Computed values

crystal, symmetry, system, method, result
AsP12Sb3, "R3m, No. 160", -, r2SCAN+D3(BJ), electronic density of states near the Fermi level (within about 0.4 eV) 0.189 states/eV per atom
Co5Cu2Ru, "P-6m2, No. 187", "gold-on-copper substitution, dopant: Au, 25%", DFT-LDA, electronic density of states near the Fermi level (within about 0.4 eV) 1.151 states/eV per atom; spin polarization ratio near the Fermi energy -29.97 %; total magnetization of the cell 15.38 μB; maximum spin magnetic moment on a single atom 1.579 μB
Cr6LaS8, "R-3, No. 148", "neutral interstitial boron, 30-atom supercell", EV93, electronic density of states near the Fermi level (within about 0.4 eV) 0.480 states/eV per atom
FeTa4Zn, "P4/mcc, No. 124", -, HSE12s, electronic density of states near the Fermi level (within about 0.4 eV) 0.749 states/eV per atom